Relaxed structures from a DFT study of the ligand transfer O* + SO2Cl2 → O-SO2Cl* + Cl*, which hands Cl to a top Sc atom (originally bonded to 5 O) on bare bixbyite Sc2O3(111)

They can include metastable forms and reference structures, such as a clean host or a free molecule. Learned potentials proposed many of the starting structures, and made any amorphous part.

A slab (Cl2O74SSc48), relaxed in r2SCAN+rVV10 with the first 34 atoms held:
125
Lattice="13.8763 0 0 6.9381 12.0172 0 0 0 25" pbc="T T F"
O 6.898 2.085 6
O 8.621 4.931 6
O 5.295 5.001 6
O 10.243 1.831 6.31
O 3.403 2.231 6.31
O 7.169 7.955 6.31
O 14.059 1.939 6.417
O 8.526 10.889 6.417
O 19.044 11.206 6.417
O 15.714 4.765 6.463
O 10.146 8.044 6.463
O 15.769 11.226 6.463
Sc 6.938 4.006 6.727
Sc 1.949 0.896 6.787
Sc 12.126 1.24 6.786
Sc 6.74 9.881 6.786
Sc 5.207 1.409 6.898
Sc 10.053 3.804 6.898
Sc 5.555 6.804 6.898
Sc 8.414 1.132 7.011
Sc 13.979 3.92 7.026
Sc 3.711 4.165 7.011
Sc 8.689 6.721 7.011
Sc 10.282 9.968 7.026
Sc 17.368 10.146 7.026
O 13.538 6.071 7.293
Sc 15.597 6.64 7.262
Sc 11.828 7.207 7.261
O 15.726 8.689 7.293
O 12.365 9.275 7.293
Sc 14.204 10.188 7.261
O 12.027 3.328 7.557
O 18.856 8.752 7.557
O 10.745 11.954 7.557
O 6.601 0.08 7.738
O 10.507 5.676 7.739
O 3.707 6.259 7.739
O 5.37 3.08 7.998
O 8.524 3.108 7.998
O 6.92 5.827 7.999
O 12.216 0.868 8.789
O 1.578 1.003 8.787
O 7.016 10.151 8.787
O 14.213 3.929 9.04
O 10.172 9.761 9.039
O 17.244 10.346 9.038
O 8.82 0.719 9.202
O 3.15 4.017 9.202
O 8.844 7.277 9.203
O 15.414 6.772 9.278
O 12.036 7.299 9.279
O 14.178 9.963 9.278
Sc 12.386 2.899 9.56
Sc 13.554 5.873 9.605
Sc 15.889 8.802 9.593
Sc 19.057 9.274 9.563
Sc 12.184 9.36 9.606
Sc 10.191 11.858 9.559
Sc 0 0 9.783
Sc 6.937 0.001 9.783
Sc 3.474 6.003 9.785
Sc 10.405 6.011 9.783
Sc 10.622 0.157 10.005
Sc 1.764 2.738 10.006
Sc 8.629 2.657 9.96
Sc 4.925 3.218 9.966
Sc 7.253 6.148 9.973
Sc 8.427 9.119 10.005
O 6.637 2.052 10.286
O 8.788 4.716 10.285
O 5.394 5.242 10.294
O 11.974 4.74 10.371
O 17.655 7.999 10.358
O 11.994 11.296 10.369
O 3.566 1.668 10.526
O 10.643 2.256 10.529
O 6.61 8.097 10.532
O 13.795 1.871 10.781
O 19.233 11.013 10.78
O 8.597 11.154 10.78
O 13.897 6.193 11.572
O 12.292 8.907 11.573
O 15.443 8.944 11.562
O 17.108 5.757 11.836
O 10.31 6.343 11.834
O 14.211 11.937 11.832
O 10.071 0.06 12.011
O 1.955 3.266 12.011
O 8.8 8.7 12.007
O 5.082 3.316 12.247
O 7.272 5.94 12.232
Sc 6.607 1.834 12.304
O 8.448 2.743 12.277
Sc 8.984 4.811 12.298
Sc 5.223 5.37 12.332
Sc 3.449 1.872 12.536
Sc 10.532 2.05 12.539
Sc 17.091 7.862 12.515
Sc 12.124 5.296 12.557
Sc 6.871 8.099 12.568
Sc 12.401 10.888 12.558
Sc 15.262 5.214 12.671
Sc 10.762 8.214 12.676
Sc 15.605 10.613 12.669
Sc 14.076 2.137 12.781
Sc 13.875 8.012 12.841
Sc 8.693 10.783 12.781
Sc 18.864 11.12 12.779
O 5.091 7.295 13.044
O 5.045 0.793 13.109
O 10.668 3.973 13.107
O 1.771 0.815 13.157
O 12.286 1.126 13.157
O 6.759 10.087 13.156
O 13.648 4.064 13.266
O 17.403 9.786 13.28
O 10.575 10.188 13.267
O 15.526 7.023 13.573
O 12.197 7.087 13.574
O 13.919 9.932 13.574
O 5.769 5.232 14.799
O 7.216 7.276 14.905
S 6.203 6.429 15.459
Cl 4.634 7.508 16.026
Cl 6.924 5.827 17.244

A slab (Cl2O74SSc48), relaxed in r2SCAN+rVV10 with the first 34 atoms held:
125
Lattice="13.8763 0 0 6.9381 12.0172 0 0 0 25" pbc="T T F"
O 6.898 2.085 6
O 8.621 4.931 6
O 5.295 5.001 6
O 10.243 1.831 6.31
O 3.403 2.231 6.31
O 7.169 7.955 6.31
O 14.059 1.939 6.417
O 8.526 10.889 6.417
O 19.044 11.206 6.417
O 15.714 4.765 6.463
O 10.146 8.044 6.463
O 15.769 11.226 6.463
Sc 6.938 4.006 6.727
Sc 1.949 0.896 6.787
Sc 12.126 1.24 6.786
Sc 6.74 9.881 6.786
Sc 5.207 1.409 6.898
Sc 10.053 3.804 6.898
Sc 5.555 6.804 6.898
Sc 8.414 1.132 7.011
Sc 13.979 3.92 7.026
Sc 3.711 4.165 7.011
Sc 8.689 6.721 7.011
Sc 10.282 9.968 7.026
Sc 17.368 10.146 7.026
O 13.538 6.071 7.293
Sc 15.597 6.64 7.262
Sc 11.828 7.207 7.261
O 15.726 8.689 7.293
O 12.365 9.275 7.293
Sc 14.204 10.188 7.261
O 12.027 3.328 7.557
O 18.856 8.752 7.557
O 10.745 11.954 7.557
O 6.601 0.081 7.738
O 10.507 5.676 7.739
O 3.707 6.259 7.739
O 5.37 3.08 7.998
O 8.524 3.108 7.998
O 6.92 5.828 7.999
O 12.216 0.868 8.789
O 1.578 1.003 8.787
O 7.017 10.15 8.787
O 14.213 3.929 9.04
O 10.173 9.761 9.039
O 17.244 10.346 9.038
O 8.82 0.719 9.202
O 3.15 4.017 9.202
O 8.844 7.278 9.203
O 15.414 6.772 9.278
O 12.036 7.299 9.279
O 14.178 9.963 9.277
Sc 12.386 2.899 9.56
Sc 13.554 5.873 9.605
Sc 15.889 8.803 9.593
Sc 19.057 9.274 9.563
Sc 12.184 9.361 9.605
Sc 10.192 11.858 9.559
Sc 0 0 9.784
Sc 6.938 0.001 9.783
Sc 3.474 6.002 9.786
Sc 10.405 6.011 9.784
Sc 10.622 0.157 10.005
Sc 1.764 2.738 10.006
Sc 8.629 2.657 9.96
Sc 4.925 3.218 9.967
Sc 7.253 6.148 9.972
Sc 8.427 9.119 10.006
O 6.638 2.052 10.286
O 8.788 4.717 10.285
O 5.394 5.242 10.295
O 11.974 4.741 10.371
O 17.655 7.999 10.358
O 11.994 11.296 10.369
O 3.566 1.668 10.526
O 10.643 2.256 10.529
O 6.61 8.098 10.533
O 13.796 1.871 10.781
O 19.233 11.013 10.78
O 8.597 11.154 10.78
O 13.896 6.193 11.572
O 12.292 8.908 11.573
O 15.443 8.944 11.562
O 17.107 5.757 11.836
O 10.31 6.343 11.834
O 14.211 11.937 11.832
O 10.071 0.06 12.011
O 1.955 3.266 12.01
O 8.801 8.7 12.007
O 5.081 3.316 12.245
O 7.272 5.94 12.234
Sc 6.608 1.834 12.303
O 8.448 2.743 12.277
Sc 8.984 4.81 12.299
Sc 5.223 5.37 12.332
Sc 3.449 1.873 12.536
Sc 10.532 2.05 12.54
Sc 17.091 7.862 12.514
Sc 12.124 5.296 12.557
Sc 6.871 8.099 12.568
Sc 12.401 10.889 12.557
Sc 15.261 5.214 12.671
Sc 10.763 8.215 12.676
Sc 15.605 10.613 12.67
Sc 14.076 2.137 12.781
Sc 13.875 8.013 12.841
Sc 8.693 10.783 12.781
Sc 18.864 11.12 12.779
O 5.091 7.295 13.043
O 5.046 0.793 13.109
O 10.667 3.973 13.107
O 1.771 0.816 13.157
O 12.286 1.126 13.156
O 6.759 10.087 13.156
O 13.647 4.064 13.266
O 17.403 9.786 13.28
O 10.576 10.189 13.268
O 15.526 7.023 13.573
O 12.197 7.087 13.574
O 13.919 9.932 13.574
O 5.759 5.227 14.8
O 7.206 7.268 14.919
S 6.189 6.422 15.465
Cl 4.618 7.5 16.025
Cl 6.899 5.815 17.253

A slab (Cl2O74SSc48), relaxed in r2SCAN+rVV10 with the first 34 atoms held:
125
Lattice="13.8763 0 0 6.9381 12.0172 0 0 0 25" pbc="T T F"
O 6.898 2.085 6
O 8.621 4.931 6
O 5.295 5.001 6
O 10.243 1.831 6.31
O 3.403 2.231 6.31
O 7.169 7.955 6.31
O 14.059 1.939 6.417
O 8.526 10.889 6.417
O 19.044 11.206 6.417
O 15.714 4.765 6.463
O 10.146 8.044 6.463
O 15.769 11.226 6.463
Sc 6.938 4.006 6.727
Sc 1.949 0.896 6.787
Sc 12.126 1.24 6.786
Sc 6.74 9.881 6.786
Sc 5.207 1.409 6.898
Sc 10.053 3.804 6.898
Sc 5.555 6.804 6.898
Sc 8.414 1.132 7.011
Sc 13.979 3.92 7.026
Sc 3.711 4.165 7.011
Sc 8.689 6.721 7.011
Sc 10.282 9.968 7.026
Sc 17.368 10.146 7.026
O 13.538 6.071 7.293
Sc 15.597 6.64 7.262
Sc 11.828 7.207 7.261
O 15.726 8.689 7.293
O 12.365 9.275 7.293
Sc 14.204 10.188 7.261
O 12.027 3.328 7.557
O 18.856 8.752 7.557
O 10.745 11.954 7.557
O 6.6 0.08 7.738
O 10.505 5.677 7.738
O 3.708 6.26 7.739
O 5.369 3.081 7.999
O 8.524 3.111 7.999
O 6.921 5.827 7.999
O 12.222 0.869 8.786
O 1.584 1.004 8.788
O 7.021 10.144 8.786
O 14.212 3.929 9.04
O 10.172 9.761 9.04
O 17.245 10.344 9.038
O 8.817 0.72 9.198
O 3.152 4.019 9.202
O 8.842 7.28 9.202
O 15.415 6.773 9.279
O 12.035 7.299 9.279
O 14.18 9.963 9.279
Sc 12.377 2.895 9.567
Sc 13.553 5.871 9.604
Sc 15.89 8.803 9.606
Sc 19.051 9.277 9.558
Sc 12.186 9.361 9.605
Sc 10.194 11.859 9.561
Sc 0.002 0.001 9.779
Sc 6.939 0.001 9.784
Sc 3.469 6.008 9.783
Sc 10.407 6.01 9.783
Sc 10.622 0.163 10
Sc 1.763 2.74 10.005
Sc 8.633 2.657 9.967
Sc 4.924 3.215 9.962
Sc 7.262 6.144 9.961
Sc 8.428 9.12 10.007
O 6.63 2.05 10.288
O 8.781 4.723 10.284
O 5.4 5.243 10.291
O 11.971 4.741 10.368
O 17.662 7.998 10.369
O 11.995 11.296 10.369
O 3.571 1.671 10.529
O 10.637 2.253 10.537
O 6.599 8.088 10.53
O 13.799 1.87 10.777
O 19.246 11.008 10.773
O 8.598 11.151 10.782
O 13.893 6.191 11.57
O 12.292 8.908 11.571
O 15.444 8.939 11.572
O 17.107 5.757 11.831
O 10.309 6.342 11.831
O 14.214 11.937 11.833
O 10.08 0.038 11.981
O 1.956 3.265 12.01
O 8.784 8.691 12.014
Sc 6.609 1.83 12.305
O 8.436 2.755 12.254
O 5.086 3.329 12.28
Sc 8.987 4.806 12.301
Sc 5.218 5.376 12.306
O 7.277 5.947 12.278
Sc 3.445 1.869 12.54
Sc 6.834 8.093 12.541
Sc 10.5 2.027 12.584
Sc 12.122 5.291 12.556
Sc 17.102 7.85 12.553
Sc 12.402 10.887 12.558
Sc 15.258 5.213 12.669
Sc 10.762 8.211 12.669
Sc 15.612 10.614 12.673
Sc 14.073 2.138 12.776
Sc 13.876 8.012 12.841
Sc 8.688 10.776 12.782
Sc 18.863 11.118 12.764
O 5.042 0.79 13.108
O 12.293 1.125 13.149
O 10.667 3.966 13.102
O 5.1 7.251 13.112
O 1.769 0.811 13.158
O 6.752 10.074 13.174
O 13.646 4.063 13.262
O 17.413 9.78 13.262
O 10.57 10.185 13.263
O 15.519 7.015 13.571
O 12.192 7.087 13.57
O 13.919 9.933 13.575
O 9.756 1.235 14.747
S 10.572 1.179 15.93
Cl 18.503 11.443 15.912
O 11.458 2.223 16.279
Cl 9.287 0.86 17.447

A slab (Cl2O74SSc48), relaxed in r2SCAN+rVV10 with the first 34 atoms held:
125
Lattice="13.8763 0 0 6.9381 12.0172 0 0 0 25" pbc="T T F"
O 6.898 2.085 6
O 8.621 4.931 6
O 5.295 5.001 6
O 10.243 1.831 6.31
O 3.403 2.231 6.31
O 7.169 7.955 6.31
O 14.059 1.939 6.417
O 8.526 10.889 6.417
O 19.044 11.206 6.417
O 15.714 4.765 6.463
O 10.146 8.044 6.463
O 15.769 11.226 6.463
Sc 6.938 4.006 6.727
Sc 1.949 0.896 6.787
Sc 12.126 1.24 6.786
Sc 6.74 9.881 6.786
Sc 5.207 1.409 6.898
Sc 10.053 3.804 6.898
Sc 5.555 6.804 6.898
Sc 8.414 1.132 7.011
Sc 13.979 3.92 7.026
Sc 3.711 4.165 7.011
Sc 8.689 6.721 7.011
Sc 10.282 9.968 7.026
Sc 17.368 10.146 7.026
O 13.538 6.071 7.293
Sc 15.597 6.64 7.262
Sc 11.828 7.207 7.261
O 15.726 8.689 7.293
O 12.365 9.275 7.293
Sc 14.204 10.188 7.261
O 12.027 3.328 7.557
O 18.856 8.752 7.557
O 10.745 11.954 7.557
O 6.592 0.076 7.724
O 10.505 5.681 7.728
O 3.711 6.247 7.748
O 5.375 3.081 7.998
O 8.517 3.117 7.982
O 6.917 5.826 7.994
O 12.241 0.869 8.785
O 1.594 1.014 8.817
O 7.031 10.156 8.791
O 10.15 9.783 9.045
O 17.244 10.332 9.039
O 14.217 3.914 9.054
O 8.815 0.722 9.173
O 3.153 4.002 9.23
O 8.836 7.298 9.181
O 15.417 6.776 9.282
O 12.034 7.299 9.27
O 14.171 9.952 9.273
Sc 12.355 2.89 9.572
Sc 13.559 5.864 9.596
Sc 19.036 9.274 9.561
Sc 12.185 9.361 9.587
Sc 10.206 11.881 9.581
Sc 15.879 8.814 9.65
Sc 6.94 0.005 9.771
Sc 13.863 0.007 9.794
Sc 3.459 5.993 9.789
Sc 10.403 6.015 9.76
Sc 4.978 3.198 9.949
Sc 7.256 6.143 9.948
Sc 10.614 0.162 9.992
Sc 8.634 2.663 9.96
Sc 8.414 9.114 9.969
Sc 1.771 2.724 10.059
O 8.782 4.754 10.239
O 6.639 2.011 10.326
O 5.403 5.231 10.297
O 11.988 11.286 10.349
O 11.959 4.748 10.351
O 17.659 7.986 10.391
O 10.63 2.232 10.546
O 6.593 8.082 10.511
O 3.598 1.712 10.578
O 13.774 1.873 10.814
O 19.261 10.998 10.774
O 8.6 11.194 10.861
O 12.285 8.887 11.549
O 13.908 6.171 11.557
O 15.452 8.96 11.614
O 17.09 5.69 11.838
O 10.303 6.35 11.807
O 14.214 11.857 11.784
O 17.027 11.998 11.925
O 8.776 8.654 11.996
O 8.443 2.832 12.099
O 1.901 3.129 12.149
O 5.201 3.338 12.339
Sc 8.982 4.808 12.269
Sc 5.228 5.386 12.312
O 7.27 5.959 12.261
Sc 6.765 1.705 12.412
Sc 12.078 5.305 12.512
Sc 6.791 8.056 12.527
Sc 12.399 10.847 12.526
Sc 10.361 1.975 12.646
Sc 3.684 2.095 12.594
Sc 17.076 7.874 12.564
Sc 15.257 5.213 12.69
Sc 10.786 8.176 12.668
Sc 13.872 2.249 12.804
Sc 13.886 8.017 12.825
Sc 8.676 10.541 12.752
Sc 15.603 10.686 12.82
Sc 18.829 11.106 12.768
O 5.049 0.755 13.036
O 10.651 3.945 13.059
O 5.075 7.238 13.098
O 12.219 1.118 13.162
O 13.571 4.104 13.247
O 6.737 10.021 13.154
O 17.414 9.772 13.293
O 10.561 10.144 13.262
O 1.619 0.666 13.614
O 15.511 6.994 13.571
O 12.194 7.069 13.55
O 13.863 9.901 13.57
Cl 8.568 0.932 14.411
O 3.114 2.081 14.838
S 2.112 1.044 14.996
Cl 14.343 2.031 15.724
O 9.304 11.953 15.84

A slab (Cl2O74SSc48), relaxed in r2SCAN+rVV10 with the first 34 atoms held:
125
Lattice="13.8763 0 0 6.9381 12.0172 0 0 0 25" pbc="T T F"
O 6.898 2.085 6
O 8.621 4.931 6
O 5.295 5.001 6
O 10.243 1.831 6.31
O 3.403 2.231 6.31
O 7.169 7.955 6.31
O 14.059 1.939 6.417
O 8.526 10.889 6.417
O 19.044 11.206 6.417
O 15.714 4.765 6.463
O 10.146 8.044 6.463
O 15.769 11.226 6.463
Sc 6.938 4.006 6.727
Sc 1.949 0.896 6.787
Sc 12.126 1.24 6.786
Sc 6.74 9.881 6.786
Sc 5.207 1.409 6.898
Sc 10.053 3.804 6.898
Sc 5.555 6.804 6.898
Sc 8.414 1.132 7.011
Sc 13.979 3.92 7.026
Sc 3.711 4.165 7.011
Sc 8.689 6.721 7.011
Sc 10.282 9.968 7.026
Sc 17.368 10.146 7.026
O 13.538 6.071 7.293
Sc 15.597 6.64 7.262
Sc 11.828 7.207 7.261
O 15.726 8.689 7.293
O 12.365 9.275 7.293
Sc 14.204 10.188 7.261
O 12.027 3.328 7.557
O 18.856 8.752 7.557
O 10.745 11.954 7.557
O 6.596 0.078 7.724
O 10.499 5.684 7.737
O 3.71 6.258 7.74
O 5.375 3.078 8.003
O 8.517 3.119 7.985
O 6.921 5.826 7.989
O 12.239 0.858 8.79
O 1.579 0.997 8.792
O 7.028 10.132 8.811
O 14.206 3.929 9.045
O 10.153 9.762 9.047
O 17.27 10.341 9.044
O 8.816 0.729 9.168
O 3.154 4.013 9.199
O 8.833 7.304 9.215
O 15.413 6.782 9.283
O 12.037 7.299 9.269
O 14.177 9.962 9.273
Sc 12.36 2.897 9.583
Sc 13.553 5.871 9.6
Sc 15.884 8.822 9.644
Sc 19.058 9.258 9.577
Sc 12.183 9.36 9.587
Sc 10.195 11.862 9.556
Sc 0.013 0.003 9.8
Sc 6.935 0.013 9.77
Sc 10.404 6.031 9.771
Sc 17.334 6.001 9.776
Sc 10.609 0.184 9.947
Sc 7.255 6.127 9.925
Sc 1.762 2.746 10.009
Sc 8.626 2.671 9.965
Sc 4.944 3.187 9.967
Sc 8.413 9.135 10.06
O 8.787 4.755 10.244
O 6.628 2.027 10.32
O 5.39 5.225 10.295
O 11.994 11.291 10.341
O 11.959 4.753 10.372
O 17.662 7.996 10.375
O 3.567 1.678 10.531
O 10.624 2.249 10.539
O 6.619 8.052 10.57
O 13.791 1.868 10.788
O 19.303 10.972 10.841
O 8.62 11.165 10.823
O 12.281 8.886 11.547
O 13.89 6.187 11.565
O 15.454 8.977 11.605
O 17.082 5.75 11.822
O 10.281 6.386 11.821
O 14.215 11.898 11.788
O 10.063 0.01 11.889
O 1.942 3.276 12.007
O 8.436 2.837 12.114
O 8.705 8.795 12.155
O 5.101 3.309 12.311
Sc 9.003 4.8 12.272
Sc 5.147 5.332 12.3
O 7.252 5.88 12.279
Sc 6.686 1.77 12.396
Sc 3.479 1.916 12.539
Sc 12.121 5.289 12.546
Sc 12.447 10.882 12.496
Sc 10.378 2.025 12.649
Sc 6.894 7.815 12.577
Sc 17.075 7.885 12.552
Sc 15.246 5.216 12.675
Sc 10.777 8.199 12.69
Sc 18.655 11.232 12.72
Sc 14.045 2.149 12.782
Sc 13.885 8.021 12.822
Sc 15.57 10.7 12.825
Sc 8.911 10.872 12.837
O 5.036 0.768 13.049
O 12.225 1.146 13.147
O 10.656 3.967 13.076
O 5.078 7.241 13.066
O 1.783 0.852 13.167
O 10.663 10.206 13.238
O 13.628 4.066 13.259
O 17.389 9.806 13.315
O 6.613 10.121 13.524
O 15.515 7.02 13.564
O 12.189 7.081 13.559
O 13.873 9.91 13.571
Cl 8.665 0.915 14.428
O 7.248 8.239 14.871
S 7.129 9.681 14.871
O 8.319 10.432 15.168
Cl 19.586 10.181 16.177

A slab (Cl2O74SSc48), relaxed in r2SCAN+rVV10 with the first 34 atoms held:
125
Lattice="13.8763 0 0 6.9381 12.0172 0 0 0 25" pbc="T T F"
O 6.898 2.085 6
O 8.621 4.931 6
O 5.295 5.001 6
O 10.243 1.831 6.31
O 3.403 2.231 6.31
O 7.169 7.955 6.31
O 14.059 1.939 6.417
O 8.526 10.889 6.417
O 19.044 11.206 6.417
O 15.714 4.765 6.463
O 10.146 8.044 6.463
O 15.769 11.226 6.463
Sc 6.938 4.006 6.727
Sc 1.949 0.896 6.787
Sc 12.126 1.24 6.786
Sc 6.74 9.881 6.786
Sc 5.207 1.409 6.898
Sc 10.053 3.804 6.898
Sc 5.555 6.804 6.898
Sc 8.414 1.132 7.011
Sc 13.979 3.92 7.026
Sc 3.711 4.165 7.011
Sc 8.689 6.721 7.011
Sc 10.282 9.968 7.026
Sc 17.368 10.146 7.026
O 13.538 6.071 7.293
Sc 15.597 6.64 7.262
Sc 11.828 7.207 7.261
O 15.726 8.689 7.293
O 12.365 9.275 7.293
Sc 14.204 10.188 7.261
O 12.027 3.328 7.557
O 18.856 8.752 7.557
O 10.745 11.954 7.557
O 6.594 0.073 7.725
O 10.5 5.683 7.743
O 3.717 6.254 7.766
O 5.37 3.076 7.999
O 8.518 3.122 7.991
O 6.908 5.833 8.006
O 12.231 0.876 8.783
O 1.581 1.01 8.784
O 7.018 10.142 8.783
O 14.208 3.93 9.043
O 10.168 9.759 9.029
O 17.247 10.333 9.036
O 8.812 0.726 9.179
O 3.157 4.019 9.223
O 8.822 7.294 9.197
O 15.429 6.773 9.291
O 12.035 7.298 9.276
O 14.176 9.949 9.273
Sc 12.355 2.894 9.581
Sc 13.555 5.867 9.607
Sc 15.881 8.821 9.614
Sc 19.049 9.288 9.567
Sc 12.187 9.357 9.596
Sc 10.195 11.861 9.554
Sc 6.938 0.003 9.775
Sc 13.875 0.016 9.779
Sc 3.484 5.989 9.8
Sc 10.396 6.022 9.786
Sc 10.613 0.174 9.988
Sc 1.759 2.745 10.011
Sc 8.625 2.672 9.976
Sc 4.948 3.156 9.964
Sc 7.24 6.152 9.968
Sc 8.43 9.143 9.962
O 6.633 2.004 10.318
O 8.763 4.767 10.273
O 5.404 5.186 10.308
O 11.962 4.751 10.373
O 17.66 8.002 10.406
O 11.986 11.28 10.352
O 3.558 1.66 10.529
O 10.623 2.242 10.552
O 6.598 8.112 10.584
O 13.798 1.876 10.785
O 19.26 11.011 10.76
O 8.604 11.155 10.773
O 13.918 6.168 11.569
O 12.285 8.886 11.563
O 15.433 8.977 11.596
O 10.295 6.352 11.84
O 14.208 11.873 11.794
O 17.208 5.81 11.931
O 17.036 12.006 11.927
O 1.976 3.293 12.011
O 8.835 8.701 11.979
O 8.418 2.842 12.125
O 5.112 3.258 12.26
Sc 8.968 4.818 12.305
Sc 5.231 5.194 12.324
O 7.197 5.979 12.279
Sc 6.705 1.728 12.404
Sc 3.456 1.859 12.54
Sc 16.956 7.94 12.486
Sc 7.056 8.159 12.544
Sc 12.393 10.864 12.541
Sc 12.111 5.267 12.552
Sc 10.394 1.982 12.652
Sc 15.262 5.203 12.693
Sc 10.786 8.195 12.693
Sc 18.856 11.132 12.747
Sc 14.036 2.135 12.787
Sc 13.858 8.025 12.837
Sc 15.595 10.733 12.834
Sc 8.712 10.828 12.78
O 1.758 0.829 13.149
O 5.034 0.76 13.076
O 12.258 1.122 13.134
O 10.643 3.951 13.074
O 6.786 10.083 13.12
O 13.652 4.065 13.274
O 17.429 9.758 13.267
O 10.562 10.177 13.257
O 5.07 7.368 13.479
O 15.51 7.04 13.566
O 12.201 7.062 13.566
O 13.871 9.912 13.578
Cl 8.618 0.903 14.428
O 5.474 5.386 14.743
S 5.644 6.824 14.756
O 6.978 7.352 14.913
Cl 4.503 7.556 16.211

A slab (Cl2O74SSc48), relaxed in r2SCAN+rVV10 with the first 34 atoms held:
125
Lattice="13.8763 0 0 6.9381 12.0172 0 0 0 25" pbc="T T F"
O 6.898 2.085 6
O 8.621 4.931 6
O 5.295 5.001 6
O 10.243 1.831 6.31
O 3.403 2.231 6.31
O 7.169 7.955 6.31
O 14.059 1.939 6.417
O 8.526 10.889 6.417
O 19.044 11.206 6.417
O 15.714 4.765 6.463
O 10.146 8.044 6.463
O 15.769 11.226 6.463
Sc 6.938 4.006 6.727
Sc 1.949 0.896 6.787
Sc 12.126 1.24 6.786
Sc 6.74 9.881 6.786
Sc 5.207 1.409 6.898
Sc 10.053 3.804 6.898
Sc 5.555 6.804 6.898
Sc 8.414 1.132 7.011
Sc 13.979 3.92 7.026
Sc 3.711 4.165 7.011
Sc 8.689 6.721 7.011
Sc 10.282 9.968 7.026
Sc 17.368 10.146 7.026
O 13.538 6.071 7.293
Sc 15.597 6.64 7.262
Sc 11.828 7.207 7.261
O 15.726 8.689 7.293
O 12.365 9.275 7.293
Sc 14.204 10.188 7.261
O 12.027 3.328 7.557
O 18.856 8.752 7.557
O 10.745 11.954 7.557
O 6.592 0.076 7.724
O 10.505 5.681 7.728
O 3.711 6.247 7.748
O 5.375 3.081 7.998
O 8.517 3.117 7.982
O 6.917 5.826 7.994
O 12.241 0.869 8.785
O 1.594 1.014 8.817
O 7.031 10.156 8.791
O 10.15 9.782 9.045
O 17.244 10.332 9.039
O 14.217 3.914 9.054
O 8.815 0.722 9.173
O 3.154 4.002 9.23
O 8.836 7.298 9.181
O 15.417 6.776 9.282
O 12.034 7.299 9.27
O 14.172 9.952 9.273
Sc 12.355 2.89 9.572
Sc 13.559 5.864 9.596
Sc 19.036 9.274 9.561
Sc 12.185 9.361 9.587
Sc 10.206 11.881 9.581
Sc 15.879 8.814 9.65
Sc 6.94 0.005 9.771
Sc 13.863 0.007 9.794
Sc 3.459 5.993 9.789
Sc 10.403 6.015 9.76
Sc 4.978 3.198 9.949
Sc 7.256 6.143 9.948
Sc 10.614 0.162 9.992
Sc 8.634 2.663 9.96
Sc 8.414 9.114 9.969
Sc 1.771 2.724 10.059
O 8.782 4.754 10.239
O 6.639 2.011 10.326
O 5.403 5.231 10.297
O 11.988 11.286 10.349
O 11.96 4.747 10.351
O 17.659 7.986 10.391
O 10.63 2.232 10.546
O 6.593 8.082 10.511
O 3.598 1.712 10.578
O 13.774 1.873 10.814
O 19.261 10.998 10.774
O 8.6 11.194 10.861
O 12.285 8.887 11.548
O 13.908 6.171 11.557
O 15.453 8.96 11.614
O 17.09 5.69 11.838
O 10.304 6.35 11.807
O 14.214 11.857 11.784
O 17.027 11.998 11.925
O 8.776 8.654 11.996
O 8.443 2.832 12.1
O 1.901 3.129 12.149
O 5.201 3.337 12.339
Sc 8.982 4.808 12.269
Sc 5.228 5.386 12.312
O 7.27 5.959 12.261
Sc 6.765 1.705 12.412
Sc 12.078 5.305 12.512
Sc 6.791 8.056 12.527
Sc 12.399 10.847 12.526
Sc 10.361 1.975 12.646
Sc 3.684 2.095 12.594
Sc 17.076 7.874 12.564
Sc 15.257 5.213 12.69
Sc 10.786 8.176 12.668
Sc 13.872 2.249 12.804
Sc 13.886 8.017 12.825
Sc 8.676 10.541 12.752
Sc 15.603 10.686 12.82
Sc 18.83 11.106 12.768
O 5.049 0.755 13.036
O 10.651 3.945 13.059
O 5.075 7.238 13.098
O 12.219 1.118 13.163
O 13.571 4.104 13.247
O 6.737 10.021 13.154
O 17.414 9.772 13.293
O 10.561 10.143 13.262
O 1.62 0.666 13.614
O 15.511 6.994 13.571
O 12.194 7.069 13.55
O 13.863 9.901 13.57
Cl 8.568 0.932 14.411
O 3.114 2.081 14.839
S 2.112 1.043 14.996
Cl 14.343 2.031 15.724
O 9.304 11.953 15.84
